## AgF2 (I4/mcm), (101) surface, 6.1 Å film
vdW-DF-cx results
γ$_{surf}$: 0.42 J/m^2

## intermetallic CaY$_2$Au$_3$(110) (No. 123), film thickness 10.1 Å
PET-OMat-S (machine-learned potential) results
γ$_{surf}$: 0.76 J/m^2

## Mg8Bi (I4/mmm), (100) surface, 14.6 Å film
SevenNet-0 (machine-learned potential) results
γ$_{surf}$: 0.52 J/m^2

## cobalt zinc silicide (Co$_2$ZnSi) (No. 123), (110) surface, film thickness 11.4 Å
optPBE-vdW results
remark: doubtful: it includes the strain energy of another functional's geometry
γ$_{surf}$: 1.77 J/m^2

## intermetallic Pd$_2$Au$_2$AgCu$_2$(001) (No. 12), film thickness 5.9 Å
optB88-vdW results
remark: doubtful: it includes the strain energy of another functional's geometry
γ$_{surf}$: 1.47 J/m^2

## calcium platinum arsenide (CaPtAs) (No. 26), (110) surface, film thickness 11.7 Å
DFT-r2SCAN results
γ$_{surf}$: 1.20 J/m^2

## intermetallic Fe$_4$CoPt$_2$Ni(110) (No. 99), film thickness 7.5 Å
DFT-r2SCAN results
γ$_{surf}$: 2.30 J/m^2

## indium gallium telluride (InGaTe$_2$) (No. 140), (101) surface, film thickness 5.2 Å
HISS results
remark: doubtful: it includes the strain energy of another functional's geometry
γ$_{surf}$: 0.14 J/m^2

## intermetallic Pd$_4$Sn(100) (No. 43), film thickness 4.8 Å
DFT-HSE06 results
remark: doubtful: it includes the strain energy of another functional's geometry
γ$_{surf}$: 1.13 J/m^2

## intermetallic Ta$_6$Mo(10$\bar{1}$0) (No. 148), film thickness 10.5 Å
mBEEF results
remark: doubtful: it includes the strain energy of another functional's geometry
γ$_{surf}$: 2.70 J/m^2

## intermetallic MgIn$_2$(001) (No. 15), film thickness 20.6 Å
DFT-PBEsol results
γ$_{surf}$: 0.63 J/m^2

## intermetallic Mg$_3$Y$_2$(110) (No. 123), film thickness 5.3 Å
r2SCAN+D3(BJ)-ATM results
remark: doubtful: it includes the strain energy of another functional's geometry
γ$_{surf}$: 1.03 J/m^2